DFT results

SevenNet-0 (machine-learned potential) predicts that LiLaTi2O6 (Amm2) has an E_f of -3.1 eV per atom.

DD-PBE0 predicts that orthorhombic Cd3HgS4 (Amm2, No. 38) (+1.5% biaxial strain in the (010) plane) has a theoretical VBM–CBM gap of 1.5 eV.